Simulation summary

Pt₄MoVSi₆ (Pm, monoclinic), neutral vanadium on the Pt site (site 3 of 4), 24-site supercell, all Δμ = 0 relative to the elemental phases by HSE06 (remark: doubtful: it includes the strain energy of another functional's geometry) → formation energy 2.10 eV